According to GGA-PBE, In<sub>2</sub>Ga<sub>2</sub>As<sub>3</sub>N (Fmm2) has an energy of mixing from InGaN2 and InGaAs2 in the P-4m2 structure of 93.22 meV/atom.